Calculated properties

hexagonal Au$_{2}$In$_{3}$ [P6$_{3}$/mmc] by PBEsol → cell volume per atom 22.8 Å^3/atom